amorphous Ru36Al24N40, melt-quenched
functional: GGA-PBEsol
remark: some light atoms bonded to each other; its elements have begun to separate, so it may depend on the cell's size; a learned potential made the glass
typical distance from Al to the nearest Al: 2.67 Å
typical distance from Al to the nearest Ru: 2.86 Å
typical distance from Al to the nearest N: 1.84 Å
typical distance from Ru to the nearest Ru: 2.55 Å
typical distance from Ru to the nearest N: 1.96 Å
typical distance from N to the nearest N: 2.71 Å